DFT results

Compound & Case & Theory & Remark & Result \\
\hline
otherwise H-terminated Si(110) & reaction GeH4(g) → GeH3* + H* (dissociative adsorption) at two top atoms that surface each other across a trough (bare Si and bare Si), 1.25 nm² supercell & transition-state theory on rev-vdW-DF2//r²SCAN+rVV10 & r2SCAN+rVV10 missed its lab check on barriers; a barrierless path may exist; the saddle may be that of another motion & log10 of the reaction rate per free site in s⁻¹ from the gas at 1 Torr and 400 °C 4.2; log10 of the reaction rate per free site in s⁻¹ from the gas at 1 Torr and 600 °C 3.9; log10 of the reaction rate per free site in s⁻¹ from the gas at 1 Torr and 800 °C 3.7; log10 of the reaction rate per free site in s⁻¹ from the gas at 1 Torr and 1000 °C 3.6 \\
amorphous SiO₂ with 1.4 free OH groups per square nanometre & ligand transfer O* + SOCl2 → O-SOCl* + Cl*, which hands Cl to a top Si atom (originally bonded to 4 O), 1.45 nm² supercell & transition-state theory on HSE06-D3(BJ)//r²SCAN+rVV10 & not checked against measurements; one patch of a glass that a learned potential made; the barrier may be largely the molecule's release from another site; the site is in a strained three-membered ring; the surface is metastable, as it has a lower form & log10 of the reaction rate per free site (s⁻¹) from the gas at 1 Torr and 150 °C -12.0; log10 of the reaction rate per free site (s⁻¹) from the gas at 1 Torr and 250 °C -9.6; log10 of the reaction rate per free site (s⁻¹) from the gas at 1 Torr and 350 °C -8.0; log10 k (k in s⁻¹) at 150 °C, starting from the adsorbed state -7.9; log10 k (k in s⁻¹) at 250 °C, starting from the adsorbed state -3.9; log10 k (k in s⁻¹) at 350 °C, starting from the adsorbed state -1.1 \\